With r2SCAN on HSE06 geometries, we obtain for the Si–C complex (Si_Zr–C_O) in m-zirconium oxide (charge +1, spin 1/2, on the O site with 4 Zr at a mean 2.21 Å, about C1 symmetry, nucleus: Zr with 7 O at 2.02 to 2.41 Å, 3.39 Å from the atom with the most spin) (remark: this charge is never the stable one) a ⁹¹Zr quadrupole coupling constant CQ of -37.8 MHz and a Voronoi atomic spin population ρ of 0.007 electrons. Calculations on the Y–W complex (Y_Zr–W_Hf) in ordered Hf0.5Zr0.5O2 (space group No. 7) (polar orthorhombic phase, Hf and Zr in alternate (001) planes, charge -1, spin 1, about C1 symmetry, nucleus: Zr with 7 O at 2.04 to 2.25 Å, 3.44 Å from the atom with the most spin) with PBEsol on HSE06 geometries (remark: not checked against measurements) yield a ⁹¹Zr quadrupole coupling constant CQ of 17.4 MHz.